Calculated properties

the aqueous equilibrium [Sn(NO3)(H2O)3]⁺ ⇌ [Sn(NO3)(OH)(H2O)] + H2O + H⁺, ligand, in any protonation state: nitrate by PBE0-D3(BJ)/SMD//B3LYP-D4 with 12 explicit outer waters (remark: the same calculation in ωB97M-V/SMD missed its lab check; the method's mean absolute error on like measurements is 2.2 log units; a species may have a lower form) -> pKa value at 25 °C 1.7
the aqueous equilibrium [Cr(C6H5O2)(H2O)4]²⁺ ⇌ [Cr(C6H4O2)(H2O)4]⁺ + H⁺, ligand, in any protonation state: catecholate by r²SCAN-D4/SMD//B3LYP-D4 with no outer waters and a literature proton hydration energy (remark: the same calculation in ωB97M-V/SMD missed its lab check; the method's mean absolute error on like measurements is 4.0 log units) -> pKa value at 25 °C -7.0
aqueous equilibrium [In(C₄H₄O₆)(H₂O)₄]⁺ + H₂O ⇌ [In(C₄H₄O₆)(OH)(H₂O)₄] + H⁺, ligand, in any protonation state: L-tartrate by LC-ωPBE-D3(BJ)/SMD//B3LYP-D4 with no outer waters and a literature proton hydration energy (remark: the same calculation in ωB97M-V/SMD missed its lab check; the method's mean absolute error on like measurements is 4.1 log units) -> pKa value at 25 °C 4.5
[Co(HSO₄)(H₂O)₅]²⁺(aq) ⇌ [Co(SO₄)(H₂O)₅]⁺(aq) + H⁺(aq), ligand, in any protonation state: sulfate by PBE0-D3(BJ)/SMD//B3LYP-D4 with 12 explicit outer waters (remark: the same calculation in ωB97M-V/SMD missed its lab check; the method's mean absolute error on like measurements is 2.2 log units) -> pKa value at 25 °C -8.1
solution-phase equilibrium [Pb(C₂H₇O₇P₂)(H₂O)₄]⁺ ⇄ [Pb(C₂H₆O₇P₂)(H₂O)₃] + H⁺ + H₂O (solvent: water), ligand, in any protonation state: 1-hydroxyethane-1,1-diphosphonate by r²SCAN-D4/SMD//B3LYP-D4 with no outer waters and a literature proton hydration energy (remark: the same calculation in ωB97M-V/SMD missed its lab check; the method's mean absolute error on like measurements is 4.0 log units) -> pKa value at 25 °C -2.8
[Co(C₂H₃O₂)(H₂O)₅]²⁺(aq) ⇌ [Co(C₂H₃O₂)(OH)(H₂O)₄]⁺(aq) + H⁺(aq), ligand, in any protonation state: acetate by r²SCAN-D4/SMD//B3LYP-D4 with no outer waters and a literature proton hydration energy (remark: the same calculation in ωB97M-V/SMD missed its lab check; the method's mean absolute error on like measurements is 4.0 log units) -> pKa value at 25 °C -1.8
Fe(C₄H₄O₆)(H₂O)₃(aq) + H₂O = Fe(C₄H₄O₆)(OH)(H₂O)₃⁻ + H⁺, ligand, in any protonation state: L-tartrate by LC-ωPBE-D3(BJ)/SMD//B3LYP-D4 with no outer waters and a literature proton hydration energy (remark: the same calculation in ωB97M-V/SMD missed its lab check; the method's mean absolute error on like measurements is 4.1 log units) -> pKa value at 25 °C 14.3
H⁺ release from aqueous [Mn(C₂HO₄)(H₂O)₄]⁺ to form dissolved [Mn(C₂O₄)(H₂O)₄], ligand, in any protonation state: oxalate by r²SCAN-D4/SMD//B3LYP-D4 with no outer waters and a literature proton hydration energy (remark: the same calculation in ωB97M-V/SMD missed its lab check; the method's mean absolute error on like measurements is 4.0 log units) -> pKa value at 25 °C 0.0
acid ionization [TaO(C₂HO₄)(C₂O₄)(H₂O)₂](aq) ⇌ H⁺(aq) + [Ta(C₂O₄)₂(OH)₂(H₂O)]⁻(aq), ligand, in any protonation state: oxalate by LC-ωPBE-D3(BJ)/SMD//B3LYP-D4 with no outer waters and a literature proton hydration energy (remark: the same calculation in ωB97M-V/SMD missed its lab check; the method's mean absolute error on like measurements is 4.1 log units) -> pKa value at 25 °C -7.3
aqueous-phase process [Cr(C₂H₈NO)(OH)(H₂O)₄]³⁺ → [Cr(C₂H₆NO)(H₂O)₄]²⁺ + H₂O + H⁺, ligand, in any protonation state: ethanolamine by ωB97M-V/SMD//B3LYP-D4 with no outer waters and a literature proton hydration energy (remark: this method missed its lab check; the method's mean absolute error on like measurements is 4.1 log units) -> pKa value at 25 °C -4.6, standard Gibbs free energy of reaction at 25 °C -26.1 kJ/mol
H⁺ release from aqueous [Sc(C₆H₆O₇)(H₂O)₄]⁺ to form dissolved [Sc(C₆H₅O₇)(H₂O)₄], ligand, in any protonation state: citrate by r²SCAN-D4/SMD//B3LYP-D4 with 12 explicit outer waters (remark: the same calculation in ωB97M-V/SMD missed its lab check; the method's mean absolute error on like measurements is 2.6 log units) -> pKa value at 25 °C 1.0
H⁺ release from aqueous [Mg(C₂H₇O₇P₂)(H₂O)₄]⁺ to form dissolved [Mg(C₂H₆O₇P₂)(H₂O)₄], ligand, in any protonation state: 1-hydroxyethane-1,1-diphosphonate by PBE0-D3(BJ)/SMD//B3LYP-D4 with 12 explicit outer waters (remark: the same calculation in ωB97M-V/SMD missed its lab check; the method's mean absolute error on like measurements is 2.2 log units) -> pKa value at 25 °C -2.2